DFT results

With PBEsol on rescaled r2SCAN geometries (VASP), we obtain for Ca replacing B at the coherent twin interface with (111) twin plane in cubic BAs (boron arsenide) (F$\bar{4}$3m) (rotation twin, charge state -1, relative to the same bulk site on the lower-energy side of the polar boundary) (remark: not checked against measurements; a lower structure may be missing; uncertain by about 0.005 eV from the potential step across the fault) a relative energy of the site in a hexagonally stacked layer 1.1 Å from the fault centre towards the anion-terminated face of -0.108 eV and a segregation energy in a cubic-stacked layer 1.7 Å from the fault centre towards the cation face of -0.514 eV. Calculations on Hf replacing Au at the coherent twin interface with (111) twin plane in cubic Au (gold) (Fm$\bar{3}$m) (bulk site taken as the zero of energy) with PBEsol on rescaled r2SCAN geometries (VASP) (remark: not checked against measurements) yield a site energy ΔE in a hexagonal (ABA) stacking environment, 0.0 Å from the central plane of the planar defect of 0.042 eV and a segregation energy in a cubic-stacked layer 2.4 Å from the fault centre of -0.005 eV. Calculations on bismuth as a solute on the (111) face of cubic Cu (copper) (Fm$\bar{3}$m) (unreconstructed vicinal (557) surface, A-type steps, terrace width 12.4 Å, one Bi per 7.6 Å of step length, relative to Bi substituting for a surface Cu atom at the terrace center) with PBEsol (remark: not checked against measurements) yield a site energy E$_{site}$ of an impurity substituting for a host Cu atom in the step-edge row of -0.47 eV, a site energy E$_{site}$ of an impurity substituting for an outermost-layer Cu atom at the bottom of the step of 0.52 eV, a site energy as a step-attached adatom (extra Cu atom referenced to the bulk) of -0.35 eV and an energy of the terrace adatom site, with the extra Cu atom at its bulk chemical potential of 0.41 eV. Calculations on Mn substituting for In at an intrinsic stacking fault (ISF) on (111) in cubic InAs (indium(III) arsenide) (F$\bar{4}$3m) (-1 charge state, referenced to the corresponding bulk site on the energetically favored side of the polar fault) with HSE06 on r2SCAN geometries (VASP) (remark: not checked against measurements; uncertain by about 0.005 eV from the potential step across the fault) yield a relative energy of the site with local hexagonal stacking 0.4 Å from the fault midplane on the cation-face side of 0.010 eV and a relative energy of the site in a hexagonally stacked layer 3.1 Å from the fault centre towards the anion-terminated face of -0.004 eV. With r2SCAN+rVV10 on rescaled PBEsol geometries, we obtain for zinc as a solute on the (110) face of cubic Mo (molybdenum) (Im$\bar{3}$m) ((5 4 $\bar{1}$) vicinal without reconstruction, 11.5 Å wide terraces separated by steps running along [1$\bar{1}$1], Zn–Zn spacing 8.1 Å parallel to the steps, with respect to Zn replacing an outermost-layer Mo atom midway between steps) (remark: not checked against measurements) a site energy E$_{site}$ of an impurity substituting for a host Mo atom in the step-edge row of -0.28 eV, a site energy E$_{site}$ of an impurity substituting for an outermost-layer Mo atom at the bottom of the step of 0.75 eV, a site energy as a step-attached adatom (extra Mo atom referenced to the bulk) of -0.19 eV and an energy of the terrace adatom site, with the extra Mo atom at its bulk chemical potential of 0.50 eV. Calculations on manganese as a solute on the (111) face of cubic Rh (metallic rhodium) (Fm$\bar{3}$m) (with respect to substitutional Mn on a mid-terrace top-layer Rh site, unreconstructed stepped (332) surface with 12.3 Å wide terraces separated by close-packed, {111}-microfaceted B steps, one Mn every 8.0 Å along the step direction) with PBEsol (remark: not checked against measurements) yield a site energy E$_{site}$ of an impurity substituting for a host Rh atom in the step-edge row of -0.19 eV, a site energy E$_{site}$ of an impurity substituting for an outermost-layer Rh atom at the bottom of the step of 0.05 eV, a site energy as a step-attached adatom (extra Rh atom referenced to the bulk) of 0.16 eV and an energy of the terrace adatom site, with the extra Rh atom at its bulk chemical potential of 0.94 eV. Calculations on O substituting for C at an intrinsic stacking fault (ISF) on (111) in cubic C (carbon) (Fd$\bar{3}$m) (q = 0, with respect to the same defect in the bulk) with PBEsol on rescaled r2SCAN geometries (VASP) (remark: not checked against measurements) yield a site energy ΔE in a hexagonal (ABA) stacking environment, 0.3 Å from the central plane of the planar defect of -0.370 eV and a site energy ΔE in a hexagonal (ABA) stacking environment, 1.8 Å from the central plane of the planar defect of -0.112 eV. Calculations on Sn replacing B at the coherent twin interface with (111) twin plane in cubic BP (boron phosphide) (F$\bar{4}$3m) (rotation twin, charge state +1, relative to the same bulk site on the lower-energy side of the polar boundary) with HSE06 on r2SCAN geometries (VASP) (remark: not checked against measurements; uncertain by about 0.005 eV from the potential step across the fault) yield a relative energy of the site in a hexagonally stacked layer 1.0 Å from the fault centre towards the anion-terminated face of -0.140 eV and a segregation energy in a cubic-stacked layer 1.6 Å from the fault centre towards the cation face of -0.053 eV.